First-principles data

beta-Si3N4 (P6_3/m, #176), manganese replacing silicon (MnSi), charge 0, spin 3/2, about Cs symmetry, nucleus: N with 2 Si at 1.69 to 1.72 Å and 1 Mn at 1.85 Å, 1.85 Å from the atom with the most spin, mean of 2 alike; hybrid DFT (HSE06); smallest-magnitude principal value of the ¹⁴N hyperfine tensor 0.42 MHz; intermediate-magnitude principal value of the ¹⁴N hyperfine tensor 1.85 MHz; largest-magnitude principal component of the nitrogen-14 hyperfine interaction 3.61 MHz; core polarisation term of the ¹⁴N isotropic HFCC -0.60 MHz
hexagonal GaN, gallium vacancy defect next to a hydrogen interstitial (Vac_Ga–H_i), charge -1, spin 1/2, about C1 symmetry, nucleus: N with 4 Ga at 1.95 to 1.96 Å, 2.98 Å from the atom with the most spin, the lower in isotropic coupling's size of 2 such; hybrid DFT (HSE06); smallest-magnitude principal value of the ¹⁴N hyperfine tensor 2.48 MHz; intermediate-magnitude principal value of the ¹⁴N hyperfine tensor 2.49 MHz; largest-magnitude principal component of the nitrogen-14 hyperfine interaction 8.33 MHz; core polarisation term of the ¹⁴N isotropic HFCC -1.82 MHz